adsorbed CH₂C(O)CHC(CH)O on Rh(111) with preadsorbed O at 6.0 atoms/nm², 1.01 nm² surface supercell
functional: rev-vdW-DF2
shortest C–Rh bond length between adsorbate and surface: 2.04 Å
shortest O–Rh bond length between adsorbate and surface: 2.04 Å
maximum C–C bond distance in the adsorbate: 1.51 Å
r_max(C–O), adsorbate-internal bonds: 1.31 Å